Calculated properties

r²SCAN+D3(BJ) gives hexagonal CdH2O2 (-1% (0001) biaxial strain) a theoretical smallest direct gap of 2.621 eV.